Calculated properties

Crystal & Case & Theory & Remark & Result \\
\hline
the reaction HCHO* → HCO* + H* on Ru(0001) & - & rev-vdW-DF2 & this method missed its lab check & activation barrier from the adsorbed reactant 0.13 eV; energy of the transition state relative to the gas-phase reactant -1.27 eV \\
CCF* dissociation into CF* and C* on Ir(111) & - & optB88-vdW//rev-vdW-DF2 & the same calculation in rev-vdW-DF2 missed its lab check; the saddle has no imaginary mode on a rigid slab; DFT didn't follow the whole path & activation barrier from the adsorbed reactant 0.59 eV \\
NH$_{2}$* → NH* + H* step on an Mo(110) surface pre-dosed with 7.1 NH per nm² & 1.12 nm² of surface per periodic cell & r²SCAN+rVV10//rev-vdW-DF2 & the same calculation in rev-vdW-DF2 missed its lab check on clean surfaces' barriers; the layer has a lower arrangement that the search missed; the barrier may be too high, as the path starts above the reactants' lowest state; the layer rearranges into a lower form than its reference; the search may have missed a lower arrangement of the layer & activation barrier from the adsorbed reactant 0.70 eV; energy of the transition state less that on the clean surface, both relative to the gas 0.43 eV \\